Calculated properties

At the ωB97M(2)//PBE0-D3(BJ) level, the gas-phase reaction [GaMeCl2]2 → 2 GaMeCl2 shows a ΔH_diss at 298 K of 101.8 kJ mol⁻¹. According to rev-vdW-DF2//PBE0-D3(BJ), the gas-phase reaction Al2(C2H5)6 → 2 Al(C2H5)3 (remark: not checked against measurements) has a heat of dissociation at 298 K of 80.9 kJ mol⁻¹.